Calculated properties

Compound; Symmetry; Case; Theory; Remark; Result
monoclinic Ga3SiCN3; Pm, #6; neutral point defect V_N; r²SCANh; -; net magnetic moment of the vacancy supercell relative to the pristine supercell 1 μ_B
BaPb2As2; R-3m; -; r²SCAN+rVV10; -; computed electronic band gap 0.00 eV
tetragonal Zn2SnS4; I-42m, #121; -; G0W0 from r²SCAN; -; computed QP gap at the G0W0 level 3.18 eV
AgCuInGaTe4; I-4; -; r²SCAN+rVV10; -; "crystal density 6.00 g/cm^3; signed distance to the hull of all other phases (positive above) 5 meV/atom; atomisation energy per atom 3.19 eV/atom"
tetragonal Al2SiTe; I-42d, #122; -; HSE06 with spin-orbit coupling where it matters, at 300 K; -; hole density-of-states effective mass (HSE06) 0.44 m_e
tetragonal SrTi2Bi2O; P4/mmm, #123; (001) face; r2SCAN; -; E_vac − E_F 2.34 eV
tetragonal AgCuHgGeTe4; I-4, #82; (110) face; r2SCAN; on (110), next to Cu; "H2 dissociation barrier relative to the adsorbed molecule at the r2SCAN level 0.82 eV; r2SCAN E_act for surface dissociation of H2 (gas-phase initial state) 0.704 eV; r2SCAN saddle-point energy for H2 dissociation 0.70 eV"
W2O3(PO4)2; P21/m; -; r2SCAN; -; "crystal density 5.21 g/cm^3; signed distance to the hull of all other phases (positive above) 5 meV/atom; atomisation energy per atom 5.90 eV/atom"
orthorhombic La2SnO5; Pnma, #62; -; HSE06; -; computed electronic band gap 4.43 eV
rammelsbergite (NiAs2); Pnnm; -; r2SCAN; -; E_f -0.28 eV/atom
tetragonal BaLa2MgO5; I4/mcm, #140; -; r²SCAN+rVV10; -; bulk modulus K 118 GPa
orthorhombic Fe2Co3Al; Cmmm, #65; -; r2SCAN; -; "rms electron velocity at the Fermi level 8.88 10⁵ m/s; plasma frequency for light polarized along a 5.78 eV; plasma energy along the b direction 5.33 eV; plasma frequency along the c axis 5.41 eV"
half-Heusler yttrium palladium bismuthide; -; (210) face; r²SCAN+rVV10; -; surface formation energy 1.35 J/m2
orthorhombic Sc3AsS2; Immm, #71; -; HSE06 with spin-orbit coupling; -; computed electronic band gap 0.00 eV
Sr2PdTl3; Cm; neutral Pd vacancy, Pd-rich; r2SCAN; -; E_f 1.24 eV
CdRh2O4; Pnma; (100) surface; r2SCAN; -; surface formation energy 1.42 J/m2